indium zinc oxide (amorphous, 2 In per 1 Zn), Zn atom (bonded to 4 O; 3.10 Å from the defect) at two interstitial H from a split H2 (charge 0; as one H on metal and a hydroxyl; the metals nearest to either H are Zn at 1.7 Å, In at 2.1 Å, In at 2.6 Å, In at 2.8 Å and In at 2.9 Å) by HSE06 on r2SCAN geometries (remark: such values missed their lab check; a learned potential made the glass; the sign means little, as η is near 1) -> electric quadrupole interaction constant C_Q(⁶⁷Zn) -17.8 MHz
uncharged 180° domain wall in an SnS-type monolayer of Pb2SeTe (Pb and Se above, Pb and Te below), initialized with the wall between two rows, supercell of 6 cells with two walls by r2SCAN+rVV10 (remark: not checked against measurements; the wall may be at a saddle, and functionals differ widely) -> σ_DW (negative if stripe domains are more stable) 6.95 meV/Å, max. polar off-centering between DWs divided by the monodomain value 0.77
B diffusion along the Σ7 (21-30)[0001] symmetric tilt grain boundary in hcp Ru by DFT (PBEsol) (remark: the same calculation in r2SCAN missed its lab check) -> segregation energy referenced to the solute's lowest-energy site in bulk Ru (negative values favor segregation) -2.08 eV
beta-gallium oxide (space group C2/m, No. 12), technetium substituting for gallium, charge +2, spin 1, on the Ga site with 6 O at a mean 2.00 Å, about C1 symmetry, nucleus: Ga with 6 O at 1.91 to 2.16 Å, 3.13 Å from the atom with the most spin by hybrid DFT (HSE06) (remark: the isotropic part lacks core polarization) -> gallium-69 hyperfine parameter along the principal axis of weakest coupling 42.0 MHz, middle principal value of A(⁶⁹Ga) by magnitude 42.2 MHz, ⁶⁹Ga principal hyperfine coupling constant (largest in magnitude) 48.4 MHz